First-principles data

Within B3LYP-D4/C-PCM, the second transition state in the aqueous cleavage of the Si-O bond of Si(OH)-O at a corner of the prism Si6O9, on the edge between its two triangles, whose other corners bear H (a cluster model of SiO2) by water (3 further explicit waters, in pure water, associative path; at this point: 2 H transfers) is found to have a distance between the central Si and the leaving O of 1.684 Å and an imaginary-mode frequency νi (magnitude) of 613 cm^-1.
Within r²SCAN+rVV10, the reaction O-H* + HfCp2Me2 → O-Hf(C5H5)Me2* + CpH (HfCp2Me2 = bis(cyclopentadienyl)dimethylhafnium) at a full inhibitor layer of (dimethylamino)trimethylsilane (bound by SiMe3(NMe2) + H* → SiC3H9* + C2H7N; 2.5 per nm²) on a-HfO2 slab with 6.7 surface OH per nm² (slab cell with a surface area of 1.19 nm²) (remark: not checked against measurements; one patch of a glass that a learned potential made) is found to have an adsorbed-product state energy with respect to the isolated reactants of 0.94 eV and an energy of the separated products relative to the separated reactants of 1.24 eV.
One impact of a neutral 25 eV Ar atom on adsorbate-free Si0.5Ge0.5(100) with p(2×2) dimer buckling (incident along the normal, aimed at a point 0.1 Å from the highest Si atom, on a line that passes 0.10 Å from Si 0.9 Å below the top and 1.97 Å from Ge 3.1 Å below the top, slab at 0 K) was studied in RPBE on r²SCAN geometries (remark: not checked against measurements; one trajectory, not a mean), where its ΔE from the pre-impact slab and free projectile to the relaxed slab and everything that left it, at rest equals 4.21 eV.
Within r²SCAN, ZrO2 with the monoclinic P21/c structure, N incorporated on 3.12% of anion sites, O-site vacancies (1.56%) providing charge compensation (coherent with the polar phase's (001) plane at 0% biaxial strain, in its own energetically preferred orientation, Zr32O61N2 simulation cell) (remark: not checked against measurements) is found to have a smallest pseudocubic lattice constant of 5.075 Å, a bpc (apc ≤ bpc ≤ cpc) of 5.281 Å and a longest cell edge in the pseudocubic setting of 5.325 Å.
Within RPBE//rev-vdW-DF2, CHC adsorbed on Si-terminated tetragonal MoSi2(112) (lateral cell area: 1.24 nm²) (remark: not checked against measurements; the surface itself rearranges) is found to have an average formation energy per adsorbate with respect to CH4 and H2 gases, 0.8 adsorbates/nm² of 3.05 eV, an average formation energy per adsorbate with respect to CH4 and H2 gases, 2.4 adsorbates/nm² of 3.23 eV, an average formation energy per adsorbate with respect to CH4 and H2 gases, 4.8 adsorbates/nm² of 3.60 eV, an average formation energy per adsorbate with respect to CH4 and H2 gases, 5.6 adsorbates/nm² of 3.66 eV, an average formation energy per adsorbate with respect to CH4 and H2 gases, 7.3 adsorbates/nm² of 3.81 eV and an average formation energy per adsorbate with respect to CH4 and H2 gases, 8.1 adsorbates/nm² of 3.89 eV.
A complex of a native C interstitial and the N interstitial (C_i–N_i) in 4H-silicon carbide (4H polytype, charge 0, spin 1/2, about C1 symmetry, nucleus: Si with 4 C at 1.85 to 1.91 Å, 2.44 Å from the atom with the most spin, mean of 2 alike) was studied in HSE06 (remark: this charge is never the stable one; the isotropic part lacks core polarization), where its smallest-magnitude principal value of the ²⁹Si hyperfine tensor equals -40.3 MHz, its ²⁹Si hyperfine parameter A2 (principal values ordered by magnitude) equals -41.6 MHz and its silicon-29 hyperfine interaction along the principal axis of strongest coupling equals -52.2 MHz.
Ca:HfO2 in the antipolar Pbca phase, 3.12 cation% Ca, with compensating V_O on 1.56% of O sites (film constrained in plane to the (111) net of the polar phase, biaxially strained by -2%, own lowest-energy orientation, alloy modeled by one Hf31CaO63 SQS) was studied in r²SCAN+rVV10 (remark: not checked against measurements), where its energy relative to the polar o-phase (Pca2_1) film equals -25.2 meV per formula unit.
HfCp(NMe2)3 adsorbed on hydroxylated anatase TiO2(001), with 4.7 terminal OH per nm² (coverage 0.78 × 10¹⁴ cm⁻², molecular state) was studied in r²SCAN+rVV10 (remark: not checked against measurements; the real surface's reconstruction is left out; at best metastable, as a reacted form is lower in r2SCAN+rVV10), where its E_ads (negative for stable adsorption) equals -1.00 eV.
Within r²SCAN+rVV10, wurtzite Al0.67Sc0.33N with Y on 8.33% of the cation sites ((0001) film at +2% biaxial strain, one quasi-random Al28Sc16Y4N48 cell, lowest unconstrained path found for polarization reversal in 48 formula units) (remark: not checked against measurements) is found to have a ferroelectric switching energy barrier of 42.7 meV per formula unit.
Within r²SCAN ΔSCF on r²SCAN+rVV10 geometries, a Cl atom (bonded to O and Zr of the surface; accepting an H bond from O) of reacted Cl2 (split into Cl (on Zr) and ClHO (with OH from the slab, on Zr)) on hydroxylated monoclinic ZrO2(-111) surface (4.5 bridging OH/nm²) (coverage = 0.75/nm2) (remark: its lab check passed, but had no case like this; other products may be lower; less sure, as electrons probably drifted into a level that the hole pulls down) is found to have a Cl 2p3/2 binding energy (referenced to the vacuum level of the adsorbate-free surface, calibrated to one measured line) of 205.60 eV.
the gas-phase dissociative electron attachment e⁻ + S2 → S⁻ + S (parent molecule: disulfur) was studied in r²SCAN-D4//ωB97X-D3(BJ) (remark: not checked against measurements), where its thermochemical reaction threshold ΔE(0 K) equals 2.63 eV.
A surface Ru atom (bonded to 6 Al and 4 Ru, and to Ti of the adsorbate; 0.1 Å below the adsorbate-free surface's top heavy atom) beside intact adsorbed TiF4 on bare RuAl (110) substrate (coverage = 1.00/nm2) was studied in RPBE ΔSCF on r²SCAN+rVV10 geometries (remark: its lab check passed, but had no case like this), where its XPS chemical shift of Ru 3d5/2 from the substrate component equals 0.16 eV.
Hf0.75Zr0.25O2 in the antipolar orthorhombic Pbca structure with a non-compensated O vacancy content of 1.56% (per O site) (unstressed, disorder represented by a single Hf24Zr8O63 quasirandom cell) was studied in LDA (remark: not checked against measurements), where its energy above the polar orthorhombic phase (Pca2_1) equals -18.0 meV per formula unit.
germanium (space group Fd-3m) substitutionally doped with indium to 6.8×10²⁰ atoms/cm³ (1.56 atomic percent) (periodic dopants in charge state q = 0, undoped lattice parameters from r2SCAN, w/o SOC, CB edge taken as Ec(L)) was studied in HSE06 on r²SCAN geometries (remark: not checked against measurements), where its ΔE_VBM (doped minus undoped, host cores aligned) equals 0.146 eV, its spectral weight retained by the valence band edge equals 94 %, its VBM weight on In equals 3.5 %, its conduction-band shift ΔEc relative to the undoped crystal, aligned at the host cores equals 0.054 eV, its CBM spectral weight equals 95 % and its indium character of the conduction band edge equals 0.5 %.
the aqueous cleavage of the Ge-Si bond of GeH(GeH3)(SiH3)-SiH3 (a cluster model of SiGe) by water (3 further explicit waters, in pure water, direct path with no adduct) was studied in r²SCAN-D4/SMD//B3LYP-D4 (remark: this method missed its lab check; in ωB97M-V/SMD it lies below a neighboring minimum, so is no barrier from that side), where its relative Gibbs energy of TS2 (2 H transfers, 25 °C, separated reactants = 0) equals 182.3 kJ/mol.
The reaction Ru(tmm)(CO)3 → Ru(tmm)(CO)2* + CO (Ru(tmm)(CO)3 = tricarbonyl(trimethylenemethane)ruthenium) at a full inhibitor layer of acetylacetone (enol) (bound by Hacac + OH* → C5H7O2* + H2O; 3.1 per nm²) on a-Ta2O5 slab with 4.7 surface OH per nm² (supercell area 1.27 nm², p_gas = 10 Pa) was studied in transition-state theory on optB88-vdW//r²SCAN+rVV10 (remark: not checked against measurements; an unconfirmed saddle; one patch of a glass that a learned potential made; the slab has a lower form; with estimated vibrations), where its log10 of the net rate per site in s⁻¹ at 150 °C, ignoring competing reactions equals -13.8, its log10 of the net rate per site in s⁻¹ at 250 °C, ignoring competing reactions equals -11.3 and its log10 of the net rate per site in s⁻¹ at 350 °C, ignoring competing reactions equals -9.6.
Within HSE06 on r²SCAN geometries, a Ga atom (bonded to 5 O at 1.81 to 2.05 Å) in amorphous InGaZnO4 (pristine structure from quench run 3) (remark: such values missed their lab check; a learned potential made the glass) is found to have a C_Q (e²qQ/h) of ⁷¹Ga of 18.3 MHz.
Within r²SCAN on a learned potential's geometries, an added chlorine atom in amorphous WN (mean of the model structures) (remark: a learned potential made the glass; too high, as those sites weren't relaxed in DFT) is found to have a median energy of its other sites above the most stable of 4.46 eV.
Within harmonic transition-state theory on optB88-vdW//rev-vdW-DF2, the reaction cyclo[C(CH2CH3)(SiH)CHCHCHCH]* → (EtCp)* + SiH* on Ni/Si-terminated NiSi(010) (axes b < a < c) (remark: the same calculation in rev-vdW-DF2 missed its lab check on barriers) is found to have a log10 k_fwd (s⁻¹) at 200 °C of 5.7, a log10 k_fwd (s⁻¹) at 300 °C of 7.0, a log10 k_fwd (s⁻¹) at 400 °C of 7.9 and a log10 of the reverse rate constant in s⁻¹ at 300 °C, per site at unit coverages of 3.4.
Within optB88-vdW//rev-vdW-DF2, C5H5 adsorbed on the Al/Rh-terminated RhAl(110) surface (lateral cell area: 1.01 nm²) (remark: not checked against measurements; a forced packing, past saturation) is found to have an average formation energy per adsorbate with respect to CH4 and H2 gases, 5.9 adsorbates/nm² of 6.40 eV.
Within r²SCAN-D4//PBE0-D3(BJ), gaseous Ni(iPr-dad)2 (iPr-dad: 1,4-diisopropyl-1,4-diazabutadiene) is found to have an energy of the broken-symmetry triplet relative to the broken-symmetry singlet of 32.7 kJ/mol.
a shorted capacitor of polar (Pca21) Hf0.5Zr0.5O2 (001) between W(110) electrodes (8 cation planes thick, ordered alloy, bcc W strained to fit the film, abrupt single-domain model, polarization counted from cubic fluorite, with Ti in place of all the outermost cations at its top interface, polarized toward the top interface, planes counted from the interface that the polarization points away from) was studied in r²SCAN+rVV10 (remark: not checked against measurements), where its layer-resolved density of states at EF for cation layer 7 equals 0.010 per eV per cation and its layer-resolved density of states at EF for cation layer 8 equals 0.35 per eV per cation.
Within PW6B95-D3(BJ)//ωB97X-D3(BJ), the gas-phase silylation reaction MoO2I2 + Si2H6 → MoO2(SiH3)I + SiH3I (remark: not checked against measurements; a species has a lower, rearranged form) is found to have a ΔrH(298 K) of 40.8 kJ/mol.
Within ωB97M-V/SMD//B3LYP-D4, the second transition state in the aqueous oxidation of the Si-Si bond of SiH-Si across the dimer of a nine-atom cage cut from Si(100) and capped with H (a cluster model of silicon) by H2O2 (3 further explicit waters, etchant at 1 mol/L, multistep oxidation; at this point: Si-O forms, Si-Si breaks and O-O breaks) is found to have a Wiberg bond index of the Si–Si bond to the leaving group of 0.80, an intrinsic atomic orbital (IAO) charge on the Si center of 0.02 e, an IAO charge on the leaving Si of 0.36 e and a forming-bond Si–O Wiberg index of 0.12.